Calculated properties

Compound & Symmetry & Method & Result \\
\hline
SnIn$_2$Au$_7$Sb$_2$ & C2/m & r2SCAN & partial DOS of Sb 5p states at E$_F$ per eV and Sb atom 0.41 \\
triclinic CsRb$_6$KO & P1, no. 1 & r2SCAN & partial DOS of O 2p states at E$_F$ per eV and O atom 0.10 \\
Ga$_2$CuSe$_4$ & I-42m & r2SCAN & partial DOS of Cu 3d states at E$_F$ per eV and Cu atom 0.88; partial DOS of Ga 4s states at E$_F$ per eV and Ga atom 0.008; partial DOS of Ga 4p states at E$_F$ per eV and Ga atom 0.031; partial DOS of Se 4p states at E$_F$ per eV and Se atom 0.73 \\
Pt9In2Sn & P4/mmm & r2SCAN & partial DOS of Pt 5d states at E$_F$ per eV and Pt atom 0.76; partial DOS of In 5s states at E$_F$ per eV and In atom 0.14; partial DOS of In 5p states at E$_F$ per eV and In atom 0.088; partial DOS of Sn 5s states at E$_F$ per eV and Sn atom 0.041; partial DOS of Sn 5p states at E$_F$ per eV and Sn atom 0.10 \\
Mg$_2$Y$_3$ & R-3c & r2SCAN & partial DOS of Y 4d states at E$_F$ per eV and Y atom 1.31 \\
Sn$_3$Al$_2$Sr$_3$ & Cmcm & r2SCAN & partial DOS of Sr 4d states at E$_F$ per eV and Sr atom 0.19; partial DOS of Al 3p states at E$_F$ per eV and Al atom 0.099; partial DOS of Sn 5s states at E$_F$ per eV and Sn atom 0.019; partial DOS of Sn 5p states at E$_F$ per eV and Sn atom 0.16 \\
WLa$_2$N$_3$ & Immm & r2SCAN & partial DOS of La 5d states at E$_F$ per eV and La atom 0.37; partial DOS of La 4f states at E$_F$ per eV and La atom 0.074; partial DOS of W 5d states at E$_F$ per eV and W atom 0.91; partial DOS of N 2p states at E$_F$ per eV and N atom 0.13 \\
GaIr$_2$Ti$_3$ & P4/mmm & r2SCAN & partial DOS of Ti 3d states at E$_F$ per eV and Ti atom 0.85; partial DOS of Ir 5d states at E$_F$ per eV and Ir atom 0.30; partial DOS of Ga 4s states at E$_F$ per eV and Ga atom 0.051; partial DOS of Ga 4p states at E$_F$ per eV and Ga atom 0.22 \\
Ga$_2$In$_5$ & P-1 & r2SCAN & partial DOS of In 5s states at E$_F$ per eV and In atom 0.096; partial DOS of In 5p states at E$_F$ per eV and In atom 0.28; partial DOS of Ga 4s states at E$_F$ per eV and Ga atom 0.072; partial DOS of Ga 4p states at E$_F$ per eV and Ga atom 0.30 \\
LaRhGa2 & P21/m & r2SCAN & partial DOS of La 5d states at E$_F$ per eV and La atom 0.66; partial DOS of La 4f states at E$_F$ per eV and La atom 0.073; partial DOS of Rh 4d states at E$_F$ per eV and Rh atom 0.34; partial DOS of Ga 4s states at E$_F$ per eV and Ga atom 0.064; partial DOS of Ga 4p states at E$_F$ per eV and Ga atom 0.35 \\
CuNi$_3$ & Pnma & r2SCAN & partial DOS of Ni 3d states at E$_F$ per eV and Ni atom 1.10; partial DOS of Cu 3d states at E$_F$ per eV and Cu atom 0.23 \\
Pt$_5$CoNb$_2$ & Amm2 & r2SCAN & partial DOS of Nb 4d states at E$_F$ per eV and Nb atom 0.58; partial DOS of Co 3d states at E$_F$ per eV and Co atom 0.39; partial DOS of Pt 5d states at E$_F$ per eV and Pt atom 0.20 \\
RuCrY$_2$O$_7$ & Imma & r2SCAN+U & partial DOS of Y 4d states at E$_F$ per eV and Y atom 0.020; partial DOS of Cr 3d states at E$_F$ per eV and Cr atom 0.51; partial DOS of Ru 4d states at E$_F$ per eV and Ru atom 0.67; partial DOS of O 2p states at E$_F$ per eV and O atom 0.076 \\
BiCoSc$_3$ & P2$_1$/m & r2SCAN & partial DOS of Sc 3d states at E$_F$ per eV and Sc atom 0.71; partial DOS of Co 3d states at E$_F$ per eV and Co atom 0.46; partial DOS of Bi 6s states at E$_F$ per eV and Bi atom 0.010; partial DOS of Bi 6p states at E$_F$ per eV and Bi atom 0.12 \\
Zr2Cu3 & P4/nmm & r2SCAN & partial DOS of Zr 4d states at E$_F$ per eV and Zr atom 0.55; partial DOS of Cu 3d states at E$_F$ per eV and Cu atom 0.046 \\
InCu$_2$Hf$_2$ & P4/mbm & r2SCAN & partial DOS of Hf 5d states at E$_F$ per eV and Hf atom 0.96; partial DOS of Cu 3d states at E$_F$ per eV and Cu atom 0.15; partial DOS of In 5s states at E$_F$ per eV and In atom 0.017; partial DOS of In 5p states at E$_F$ per eV and In atom 0.12 \\